Computed values

formula & symmetry & case & functional & remark & result \\
\hline
formation of [Pb(C2H2N3)(H2O)4]⁺ from [Pb(H2O)6]²⁺ and C2H2N3⁻ with release of 2 H2O in aqueous solution & - & ligand, in any protonation state: 1,2,4-triazole & ωB97M-V/SMD//B3LYP-D4 with 12 explicit outer waters & this method missed its lab check; the method's mean absolute error on like measurements is 1.8 log units & log K for binding at 25 °C 3.6; standard Gibbs free energy change for the reaction at 25 °C -20.4 kJ/mol \\
alpha-alumina & R-3c, #167 & Mg on the Al site, most stable configuration of each charge state & r²SCAN & not checked against measurements & relaxation volume of the defect with charge -1, electron chemical potential at the VBM 4.5 Å3; relaxation volume ΔV_rel of the -1 charge state, Fermi energy at the conduction band edge -3.5 Å3; dE_f/dε_∥ ((001) biaxial strain, tension positive, charge state -1, E_F = E_VBM) -205 meV/%; dE^f/dε under [100] uniaxial tension, charge state -1, E_F = E_V -72 meV/% \\